Simulation summary

Crystal & Space group & Theory & Energy per atom referenced to the Pnma structure [meV per atom] \\
\hline
carbon diselenide (CSe$_{2}$) & Pna2$_{1}$, no. 33 & rVV10 & 5.69 \\